Calculated properties

| crystal | space group | case | theory | remark | result |
|---|---|---|---|---|---|
| amorphous ternary oxide containing gallium and zinc in a mole ratio of 2 to 1 | - | Ga atom (bonded to 4 O at 1.79 to 1.89 Å), defect-free, quenched sample 6 | r2SCAN with semicore states | such values missed their lab check; a learned potential made the glass; the sign means little, as η is near 1 | ⁷¹Ga quadrupole coupling C_Q (eQV_zz/h) -15.8 MHz |
| hydroxylated hexagonal La2O3(0001), with 10.0 OH per nm² | - | reaction O-H* + HfCp(NMe2)3 → O-Hf(C5H5)(NMe2)2* + HNMe2 (first ligand exchange), 1.20 nm² cell | r2SCAN+rVV10 | - | zero-point vibrational energy (ZPVE) correction to the barrier from the adsorbed state -0.11 eV; ΔZPE (separated reactants → transition state) -0.05 eV; ZPE(separated products) − ZPE(separated reactants) 0.04 eV |
| monoclinic gallium(III) oxide | - | Al-Fe pair (Al_Ga–Fe_Ga), charge 0, spin 5/2, on the Ga site with 6 O at a mean 2.00 Å and the Ga site with 6 O at a mean 2.00 Å, about C1 symmetry, nucleus: Al with 6 O at 1.89 to 2.00 Å, part of the defect, 3.03 Å from the atom with the most spin | DD-PBE0 on HSE06 geometries | the isotropic part lacks core polarization | isotropic hyperfine parameter a for ²⁷Al 1.08 MHz; b(²⁷Al) = (A_∥ − A_iso)/2 0.73 MHz |
| RuH2(PF3)4 adsorbed on Al-terminated RuAl(100) precovered with 13.6 H per nm² | - | 1.61 nm² cell | rev-vdW-DF2 | an adsorbed state may be short-lived; it may split as it lands | net atoms-in-molecules (AIM) charge of the adsorbate -0.26 e; ΔΦ_ads -0.75 eV; harmonic ν_max of the adsorbate 1929 cm⁻¹ |
| cleavage of the NbCl4(NH3)–Cl bond in gas-phase NbCl5(NH3) | - | - | CCSD(T)//ωB97X-D3(BJ) | not checked against measurements | BDE at 0 K 2.98 eV |
| reaction Ni(dmap)2* → Ni(dmap)* + dmap* on Ni/Si-terminated NiSi(111) precovered with 10.4 O per nm² | - | 1.54 nm² cell, dmap: 1-dimethylamino-2-propoxide | RPBE//rev-vdW-DF2 | the surface itself rearranges; the layer rearranges into a lower form than its reference; an adsorbed state may be short-lived; the layer has a lower arrangement that the search missed; the barrier may be far too high, as the path may not begin at the reactant's lowest pose; counts from the reactant's rearranged layer; the top may be too high, as its layer is in a higher form than the reactant's; may include a further rebuilding of the surface; a lower path may have been missed | energy barrier for the surface reaction from the adsorbed initial state 1.99 eV |
| cubic STO | - | Pd at the Sr position | G₀W₀@r2SCAN + r2SCAN relaxation energies | less sure for a partly filled d or f shell; a charge may not be stable; the host's gap is unsure; a doubtful quasiparticle; not converged with the cell's size; not checked against measurements | (-2/-1) thermodynamic transition level above the valence band edge 3.22 eV |
| SiO2 on the polar faces of Al0.25Ga0.75N | - | N atom (bonded to 1 Al at 1.80 Å and 3 Ga at 1.90 to 1.96 Å; 1.9 Å from the defect's centre; 1.6 Å into the Al0.25Ga0.75N from the interface at the metal face (0001) of Al0.25Ga0.75N) at a Ga dangling bond (backed by three N) (charge +1; 0.7 Å into the Al0.25Ga0.75N from the interface at the metal face (0001) of Al0.25Ga0.75N) in a stack | HSE | one small model of the interface | q_IAO(N) in the ground state -0.96 e |
| I-terminated Si(100)-(2×1), one I per dimer atom | - | etch step (*Si)2(*SiI)SiI → the surface without it + SiI2(g) (SiI2 leaving, with its neighbour's I), 1.18 nm² cell | r2SCAN+rVV10 | includes the strain of a crowded layer; the saddle may be that of another motion | ZPE(TS) − ZPE(IS) -0.10 eV |
| Cr(C5H5)(CO)3H as a crystalline solid | - | molecular crystal, space group P21/c, 4 formula units per primitive cell | rev-vdW-DF2 | this method missed its lab check on differences between like compounds | ΔE_ZPE (gas minus crystal) -2.2 kJ/mol |
| excess Mg atom in non-crystalline La2O3 | - | charge +2, mean over cells | DD-PBE0 on r2SCAN geometries | not checked against measurements; a learned potential made the glass; may be too low, as a lower state was found; a lower path may be missing | activation barrier for moving 10 Å from the ground-state site 3.30 eV |
| cubic aluminum | #225 | suspended (111)-oriented film, 0.69 nm in thickness,, 3 atomic layers, with 7.3 F atoms/nm² adsorbed in an ordered layer on the top face, 300 K, current along [10-1] | RPBE on rescaled r2SCAN geometries | not checked against measurements; partly reconstructed from the ideal cut | fraction of the adsorbate-free film's ballistic conductance along the same lattice direction 1.16 |
| 4H-silicon carbide | - | Nb at the Si position, 4H polytype, charge -1, spin 1, on the quasi-cubic site of Si, about C3v symmetry, nucleus: Si with 4 C at 1.85 to 1.91 Å, 3.3 Å from the atom with the most spin, mean of 3 alike | HSE | the isotropic part lacks core polarization | eigenvalue of A(²⁹Si) closest to zero -21.9 MHz; ²⁹Si A-tensor principal component of second-largest magnitude -22.1 MHz; ²⁹Si A-tensor eigenvalue of greatest magnitude -24.3 MHz |
| Al2O3-covered GaN(0001) | - | N atom (bonded to 1 N at 1.26 Å and 2 Ga at 2.01 to 2.11 Å; 1.6 Å from the defect's centre; 4.6 Å into the GaN from the interface at the Ga face (0001) of GaN) at a Ga vacancy (charge +3; 6.1 Å into the GaN from the interface at the Ga face (0001) of GaN) in a stack | r2SCAN ΔSCF on HSE06 geometries | atoms' shifts narrowly missed their lab check; one small model of the interface; the glass has partly ordered; atoms move off their sites | ΔBE(N 1s) vs. the interior average of defect-free GaN 2.68 eV |
| decomposition of *Mo(C6H6)(CO)3 to *Mo(CO)3 and *C6H6 on NH-modified Mo(110) (NH coverage 9.1 nm⁻²) | - | 1.75 nm² cell | r2SCAN+rVV10//rev-vdW-DF2 | the same calculation in rev-vdW-DF2 missed its lab check on clean surfaces' barriers; counts from the reactant's rearranged layer; the top may be too high, as its layer is in a higher form than the reactant's; only an estimate, as no saddle converged | transition-state energy referenced to the vapour-phase reactant -2.00 eV |
| HfO2, tetragonal, S.G. P42/nmc, cation sites 3.12% Y and 3.12% P | - | stress-free, one quasi-random Hf30YPO64 cell | r2SCAN+rVV10 | this method missed its lab check; the tetragonal cell is distorted, and is tetragonal only on average; the cell is held, and may deform if free | ⟨ε^S⟩, static relative permittivity 41.1; smallest principal component of the clamped static dielectric tensor 22.3; middle eigenvalue of the static dielectric tensor at fixed strain 47.9; largest eigenvalue of the static dielectric tensor at fixed strain 53.1 |